Computed values

## NaTcO$_{5}$As (Pna2$_{1}$)
HSE results
theoretical smallest valence-to-conduction band separation at the same k-point: 2.97 eV

## Sc$_{2}$CoCuO$_{5}$ (P3m1)
r²SCAN+U+rVV10 results
theoretical smallest valence-to-conduction band separation at the same k-point: 0.55 eV

## CoWO7Se (Pbcm, no. 57)
r²SCAN+U+rVV10 results
theoretical smallest valence-to-conduction band separation at the same k-point: 3.12 eV

## Gd$_{3}$Tl$_{5}$O$_{12}$ (R$\bar{3}$)
HSE results
theoretical smallest valence-to-conduction band separation at the same k-point: 1.63 eV

## Mn$_{2}$NiSb$_{2}$O$_{10}$ (P4$_{2}$/mnm)
r²SCAN+U results
theoretical smallest valence-to-conduction band separation at the same k-point: 1.04 eV

## RuCaO$_{4}$ (P$\bar{1}$)
r²SCAN results
theoretical smallest valence-to-conduction band separation at the same k-point: 0.97 eV

## Al4As2Se3 (Imm2)
r²SCAN+rVV10 results
theoretical smallest valence-to-conduction band separation at the same k-point: 1.65 eV

## VMgO$_{2}$ (Fd$\bar{3}$m)
HSE results
theoretical smallest valence-to-conduction band separation at the same k-point: 3.12 eV

## RuCaSb$_{2}$Te$_{6}$ (P$\bar{1}$)
r²SCAN results
theoretical smallest valence-to-conduction band separation at the same k-point: 0.59 eV

## TiHfLa$_{3}$LiO$_{9}$ (P3c1)
HSE results
theoretical smallest valence-to-conduction band separation at the same k-point: 5.11 eV
bandgap calculated with spin–orbit coupling (SOC): 5.07 eV

## SnCdAg$_{2}$Te$_{4}$ (I$\bar{4}$2m)
r²SCAN+rVV10 results
theoretical smallest valence-to-conduction band separation at the same k-point: 0.15 eV

## FeSnSe3 (C222)
HSE06+D3 results
theoretical smallest valence-to-conduction band separation at the same k-point: 1.96 eV
density: 5.29 g/cc